Task: estimate the MACE-MPA-0 (machine-learned potential) result for a (11$\bar{2}$0)-oriented trigonal Cu$_2$GaO$_4$Sc surface (P$\bar{3}$m1, No. 164) (6.2 Å film).
Answer: E$_{surf}$ 0.83 J/m2

Task: estimate the EAM (force field) result for a (10$\bar{1}$0)-oriented trigonal MoW$_2$ surface (P$\bar{3}$m1, No. 164) (3.9 Å film).
Answer: E$_{surf}$ 3.02 J/m2

Task: estimate the DFT-PBEsol result for the (010) surface of Ta2AsP (Imm2) (6.8 Å film) (remark: doubtful: it includes the strain energy of another functional's geometry).
Answer: E$_{surf}$ 2.73 J/m2

Task: estimate the DFT-PBE result for the (100) surface of CoNiSi2 (P21) (4.5 Å film).
Answer: E$_{surf}$ 1.31 J/m2

Q: What does DFT (LDA) give for a (010)-oriented orthorhombic GeMoSi surface (Fdd2, No. 43) (8.8 Å film) (remark: doubtful: it includes the strain energy of another functional's geometry)?
A: The E$_{surf}$ is 1.80 J/m2.

Q: What does DFT-r2SCAN give for a (0001)-oriented hcp Au surface (17.1 Å film) (remark: doubtful: it includes the strain energy of another functional's geometry)?
A: The E$_{surf}$ is 0.81 J/m2.
In the lab, Au (Fm-3m) shows a mean surface energy of 1.35 J/m² (solid-vapor).

Task: estimate the PET-OMAD-S (machine-learned potential) result for a (010)-oriented orthorhombic HfN$_2$TiZr$_2$ surface (Amm2, No. 38) (15.2 Å film).
Answer: E$_{surf}$ 2.10 J/m2

Q: What does DFT-PBE give for a (001)-oriented FeB-type SiTi surface (Pnma, No. 62) (7.5 Å film)?
A: The E$_{surf}$ is 2.43 J/m2.